First-principles data

formula; space group; system; theory; remark; result; experiment
V6CN2; P312; -; vdW-DF-cx; -; calculated bandgap 0.00 eV; -
AlB3Sb4; C2/m; -; r2SCAN+D3(BJ); -; mean atomic volume 20.0 Å3/atom; -
RuHfB; P-62m; -; DFT-PBEsol; -; calculated bandgap 0.00 eV; -
Mg2STe; P3m1; -; DFT-PBE; without LO-TO splitting; highest optical phonon frequency at Γ 335 1/cm; -
NiHf3Si4; Pm; +2.25% biaxial strain parallel to (010), zero out-of-plane strain; DFT-PBEsol; -; "electronic density of states near the Fermi level (within about 0.2 eV) 0.494 states/eV per atom; strain energy E_s 14.22 meV/atom; mean biaxial stress (tension positive) 6.030 GPa"; -
Pt6Gd2Sr4O13; Fmmm; -; PBE+U; -; calculated E_g sampled on the k-grid (possibly larger than the full-zone gap, set to 0 when less than 0.1 eV) 0.00 eV; -
NiRuGe2; P2_1; -; PET-OMat-S (machine-learned potential); -; bulk modulus B_0 154 GPa; -
BaTiSi3O9; P-6c2; -0.5% biaxial strain in the (10-10) plane; DFT-r2SCAN; -; "unit cell dimension c 9.759 Å; mass per unit volume 3.672 g/cc; avg. NN distance r_NN 1.720 Å; smallest first-neighbour distance of barium 2.755 Å; first-shell Ba bond distance (max.) 2.768 Å; ε_zz (z normal to the (10-10) plane) 0.384 %"; "unstrained BaTiSi3O9 (P-6c2): a = 6.61, c = 9.73 Å; unstrained BaTiSi3O9 (benitoite, P-6c2): density 3.65 g/cm³ (298 K)"
Co2FeAl; Cmcm; -; DFT-PBEsol; -; "lattice parameter a 5.600 Å; lattice parameter b 11.28 Å; unit cell dimension c 5.643 Å; mass per unit volume 7.478 g/cc; avg. NN distance r_NN 2.419 Å; shortest interatomic distance involving Co 2.411 Å"; -
BaSrIrO4; I4mm; -; DFT-PBE; doubtful; largest local spin magnetic moment μ_spin 0.144 μ_B; -
WZr2HfF12; R-3m; -1.5% strain applied along the [1-100] axis; DFT (LDA); -; "unit cell dimension c 24.14 Å; mass per unit volume 4.874 g/cc; avg. NN distance r_NN 2.016 Å; smallest first-neighbour distance of tungsten 2.014 Å; first-shell W bond distance (max.) 2.018 Å; strain averaged over the two transverse directions 0.856 %"; -
zirconium disulfide (ZrS2); P6_3mc; -; optB88-vdW; -; mean atomic volume 22.9 Å3/atom; -
AuC6; P6/mmm; -; DFT-PBEsol; -; mean atomic volume 12.3 Å3/atom; -
InYSc2O6; R3; -; DFT-PBEsol; -; electron effective mass 0.50 mₑ; -
Ga3AlAs4; P3m1; +3.6% uniaxial strain along [0001]; DFT-PBEsol; -; calculated bandgap 0.30 eV; Ga0.75Al0.25As (alloy, F-43m): band gap 1.81 eV (film, 300 K, direct, reflectivity)
AlGaSb2; R3m; +2.4% (0001) biaxial strain; PET-OMAD-S (machine-learned potential); -; "strain energy E_s 10.85 meV/atom; mean biaxial stress (tension positive) 2.450 GPa"; -
CuLi2NaO2; I4mm; +3% (001) biaxial strain; SevenNet-l3i5 (machine-learned potential); -; "strain energy E_s 5.982 meV/atom; mean biaxial stress (tension positive) 2.530 GPa"; -
HfTiO4; Pmn21; -1.2% biaxial strain in the (010) plane; DFT-PBEsol; doubtful; strain energy E_s 3.329 meV/atom; -
WTiC; P3m1; -; DFT-PBEsol; -; "electronic density of states near the Fermi level (within about 0.2 eV) 0.344 states/eV per atom; mean Fermi velocity ⟨v_F⟩ 2.196 10⁵ m/s"; -
Hg3Mg2O5; Imm2; -; DFT-r2SCAN; -; calculated bandgap 0.60 eV; -
BiMnSbTe4; -; 2D form; LAK; -; IP 4.49 eV; -
SiGe; P3m1; +2% biaxial strain parallel to (10-10), zero out-of-plane strain; DFT-PBEsol; -; lowest q = 0 optical phonon frequency ν_opt (minus sign if imaginary) 64.44 1/cm; -
Sn6Fe3Mo3Zr; Cmm2; -; AM05; -; "electronic density of states near the Fermi level (within about 0.4 eV) 0.726 states/eV per atom; spin polarisation near the Fermi level -26.76 %; largest local spin magnetic moment μ_spin 2.427 μ_B"; -
ZnRbCO3F; P-6m2; with the lattice vectors of KZnCO3F; GW (G0W0 from PBE); -; calculated bandgap 3.47 eV; -